We ran one-shot HSE06 on r²SCAN+rVV10 orbitals and geometries on an unsupported 6-cation-layer HfO2 (001) slab cleaved from the monoclinic P21/c phase (with 2 HCl taken up on each face per 26 Å² cell) (remark: not checked against measurements; sensitive to the arrangement of H; the k-mesh can miss a band edge) and found that its mean IE of the two faces is 8.76 eV, its E_ea averaged over the two sides is 3.84 eV and its calculated bandgap energy (counting any surface states) is 4.9 eV.

When an unsupported 10-cation-layer Hf0.5Zr0.5O2 (-101) slab cleaved from the monoclinic P21/c phase (Hf and Zr in alternate planes, bare) is calculated with one-shot HSE06 on r²SCAN+rVV10 orbitals and geometries (remark: this method missed its lab check; the k-mesh can miss a band edge), the mean bulk-based ionization potential (IP) of the top and bottom surfaces is 7.62 eV.